Calculated properties

GGA-PBEsol gives rhombohedral NbSiC2 (R3m) (in the unit cell of TiSiC2) a density of states within about 0.2 eV of the Fermi energy of 0.425 states/eV per atom and an average electron speed at the Fermi level of 3.573 10⁵ m/s.
HSE gives monoclinic Y4AuAsSe2 (P2/m) a density of states within about 0.2 eV of the Fermi energy of 0.385 states/eV per atom.
r²SCAN+SOC predicts that TcPt3O6 (Cmmm) (+3% biaxial strain in the (010) plane, other dimensions held) has a density of states within about 0.2 eV of the Fermi energy of 0.320 states/eV per atom, a strain energy E_s of 33.00 meV per atom and a ⟨σ_∥⟩ (tension positive) of 14.52 GPa.
HSE06+D3(BJ) predicts that hexagonal ditungsten trinitride (P63/mmc) (uniaxial strain ε = +1.2% along [0001]) has a density of states within about 0.2 eV of the Fermi energy of 0.273 states/eV per atom, a strain energy E_s of 0.742 meV per atom and a longitudinal stress in uniaxial tension (+) or compression (−) of 1.646 GPa.